Computed values

Calculations on InAl5As3P3 [P3m1] (-1.5% uniaxial strain along [11-20]) with HSE06 yield a calculated VBM–CBM gap of 1.13 eV.
Calculations on orthorhombic Cr1 Mn1 O8 Sb2 [No. 65] (+2.25% shear strain between [010] and [100]) with PBEsol yield a DOS near E_F (about ±0.4 eV) of 0.248 states/eV per atom, a spin polarization P close to the Fermi level of 58.66 %, a max. atomic spin moment m_s of 3.046 μB, a strain energy of 0.677 meV per atom and a tangential stress of 0.902 GPa.
Calculations on Co3CuNi4 [Cm] (+3% biaxial strain in the (001) plane) with HSE06 yield a calculated VBM–CBM gap of 0.00 eV.
With B1WC, we obtain for orthorhombic Ag2 Ge1 Hg1 Se4 [No. 31] a calculated VBM–CBM gap of 0.15 eV.
With HSE06, we obtain for BaPt2B2 [I4/mmm] (remark: doubtful: it includes the strain energy of another functional's geometry) a ΔH_f of -0.41 eV atom⁻¹.
Calculations on trigonal C4 Mo1 Si2 Zr1 [No. 156] with PBEsol yield a volume per atom of 12.3 Å³ per atom.
With GW (G₀W₀@r2SCAN), we obtain for dolomite CaMgC2O6 (+1.6% uniaxial strain along [11-20], other dimensions held) a calculated VBM–CBM gap of 8.67 eV.
Calculations on orthorhombic Ag2 Ca1 S4 Si1 [No. 31] (+3% biaxial strain in the (001) plane) with PBEsol yield a calculated VBM–CBM gap of 1.73 eV.
Calculations on tetragonal Be2 Cd3 S1 Se4 [No. 119] (on the lattice of Be2Zn3SSe4) with GW (G₀W₀@r2SCAN) yield a calculated min. direct gap of 2.499 eV.
With r2SCAN+SOC, we obtain for ZrPb [Cmcm] (remark: doubtful: it includes the strain energy of another functional's geometry) a ΔH_f of -0.25 eV atom⁻¹.
With r2SCAN+D3(BJ), we obtain for trigonal S2 Ta1 Te2 Zr1 [No. 156] (-2.4% uniaxial strain along [1-100]) a unit-cell edge length a of 3.602 Å, a c of 12.84 Å, a theoretical density of 6.712 g/cm^3, a mean nearest-neighbor separation of 2.614 Å, a min. S–1NN distance of 2.483 Å and a longest center-to-vertex distance in the S coordination polyhedron of 2.528 Å.
With LDA, we obtain for rhombohedral F6 Rb3 Sb1 [No. 146] (remark: doubtful: it includes the strain energy of another functional's geometry) a ΔH_f of -2.77 eV atom⁻¹.